amorphous Si3N4 with 4.3 NH2 and 4.3 NH per nm², reaction N-H* + HfCp(OMe)3 → N-Hf(C5H5)(OMe)2* + MeOH (HfCp(OMe)3 = (cyclopentadienyl)trimethoxohafnium) at a full inhibitor layer of acetic acid (bound by AcOH + NH2* → C2H3O2* + NH3; 4.3 per nm²), less one molecule per cell,, 1.16 nm² cell, gas at 10 Pa
functional: transition-state theory on ωB97M-V//r²SCAN+rVV10
remark: not checked against measurements; its edge-sharing tetrahedra may be unusually reactive; one patch of a glass that a learned potential made; the slab has a lower form; with estimated vibrations
log10 of the net rate per site in s⁻¹, ignoring competing reactions (150 °C): -3.9
log10 of the net rate per site in s⁻¹, ignoring competing reactions (250 °C): -4.4
log10 of the net rate per site in s⁻¹, ignoring competing reactions (350 °C): -4.8

amorphous In-Ga-Zn oxide (In:Ga:Zn = 1:1:4), Zn atom (neighbours O at 1.95, 1.96 and 1.99 Å; H at 1.67 Å; nearest metal Zn at 2.79 Å; 1.67 Å from the defect) at interstitial H (charge -1; as H on metal; nearest metals Zn at 1.7 Å, Zn at 1.8 Å, Zn at 2.2 Å, Zn at 2.7 Å and Zn at 2.9 Å)
functional: HSE06 on r²SCAN geometries
remark: such values missed their lab check; a learned potential made the glass; usually not the lowest form at this charge
quadrupole coupling C_Q of ⁶⁷Zn: 16.7 MHz
field-gradient asymmetry η: 0.54

a-InGaZnO4 (cooling rate 3 K/ps), In atom (bonded to 5 O; to 6 O without the defect; 2.64 Å from the defect) at an O vacancy (charge 0; the missing O was bonded to 3 In and 1 Zn; nearest metals Zn at 1.7 Å, In at 1.8 Å, In at 2.6 Å, In at 3.1 Å and In at 3.3 Å)
functional: r2SCAN meta-GGA
remark: such values missed their lab check, which had only other elements; a learned potential made the glass
quadrupole coupling C_Q of ¹¹⁵In: -109 MHz
field-gradient asymmetry η: 0.21

adsorbate-free CoSi2(111) cut to expose an intact Si-Co-Si sandwich layer, Cl atom (bonded to Si and Co of the surface; one of 2 alike) of reacted SiCl4 (split into Cl2Si (on Co) and 2 × Cl (on Co and Si)), coverage 0.91 per nm²
functional: RPBE ΔSCF on r²SCAN+rVV10 geometries
remark: its lab check passed, but had no case like this; other products may be lower
core-level Cl 2p3/2 binding energy (from the Fermi level, calibrated to one measured line): 198.77 eV

Ta6Zn7 [R-3m], r2SCAN structure
functional: r²SCAN with spin–orbit coupling + Boltzmann transport with a constant mean free path
remark: the same calculation in r2SCAN missed its lab check
apparent carrier density from the size of the mean Hall coefficient at 295 K: 0.590 ×10²² cm⁻³
Hall mobility at 295 K per nm of mean free path: 3.23 cm²/(V s)

a-HfO2 with a surface OH coverage of 6.7 per nm², bis(ethylcyclopentadienyl)ruthenium adsorbed on a full inhibitor layer of aniline (bound by aniline + OH* → C6H6N* + H2O; 4.2 per nm²), less one molecule per cell,, 1.19 nm² cell
functional: rev-vdW-DF2//r²SCAN+rVV10
remark: not checked against measurements; one patch of a glass that a learned potential made
molecular adsorption energy (negative if bound): -0.68 eV

gaseous HfF3Cl
functional: PBE0-D3(BJ)
Hf-F distance (centre to ligand): 1.881 Å
Hf-Cl distance (centre to ligand): 2.324 Å
intrinsic atomic orbital charge on the central Hf: 1.81 e
Bader charge on the central Hf: 2.73 e

gaseous La(OH)⁻, doublet, anion of: hydroxolanthanum
functional: ωB97X-D3(BJ)
Hirshfeld charge on the La atom: -0.62 e
Hirshfeld charge on the hydroxo ligand: -0.38 e
Hirshfeld spin population on the La atom: 0.99
Hirshfeld spin population on the hydroxo ligand: 0.01

a-SiBCN containing 8 at.% H (Si28B24N54C8H10 cell), one CO2 molecule, at one cell's lowest site, centred 2.78 Å from the nearest atom of the undisturbed glass, closest contact O to H 2.20 Å
functional: PBE0-D3(BJ) on r²SCAN+rVV10 geometries
remark: not checked against measurements; the glass is a bond-switching model; for the intact gas, which may also react with the glass
solution energy (from the free gas, negative if bound): -0.50 eV

NiSi [Pnma], free-standing 0.67 nm thick (010) film, 4 atomic layers, with 3.5 N atoms/nm² adsorbed in an ordered layer on the top face, 300 K, current along [100]
functional: RPBE on rescaled r²SCAN geometries
remark: not checked against measurements
ballistic conductance per width: 3.69 G₀/nm
ballistic conductance per cross-sectional area: 0.422 ×10¹⁵ S/m²
ratio to the bulk's ballistic conductance per area: 0.662
ratio to the bulk's conductivity (at the same constant relaxation time): 0.358
ratio to the clean film's ballistic conductance (along the same crystal direction): 0.646

HfB2 [P6/mmm], hafnium vacancy migration, self-diffusion
functional: optB86b-vdW on r²SCAN geometries
remark: not checked against measurements; activation energies built on it missed their lab check
migration barrier (within the (001) plane): 6.54 eV
upper bound on the migration barrier (in all three dimensions): 8.85 eV

Al at the symmetric [1-100] tilt grain boundary with (11-23) boundary plane in hcp Ru, one solute atom per 0.83 nm²
functional: RPBE
remark: only its sign in r2SCAN was checked against measurements
Rice-Wang change in the work of separation per solute atom (negative if embrittling) (solute at its most stable site on either fracture surface): -0.46 eV